Simulation summary

Cu2GeTi in P4/mmm, neutral v_Ti defect, calculated in a cell of 32 atoms by DFT-PBEsol -> density of states within about 0.4 eV of the Fermi level 0.599 states/eV per atom
BiLa2Te in R-3m, P_Te defect, 1 out of 7 by DFT-HSE06 -> substitution energy 0.12 eV
AlHf3N in Cmcm by DFT-PBEsol -> formation energy -1.02 eV/atom
ordered Hf0.75Zr0.25S1.25Te0.75 in Pm, neutral v_Te defect (next to 1 Hf and 2 Zr), calculated in a cell of 24 atoms by vdW-DF2 (remark: doubtful: the moment doesn't fit the electron count, so bands are partly filled on this k-mesh) -> net spin moment of the cell 0.769 μB, largest spin moment on one atom 0.223 μB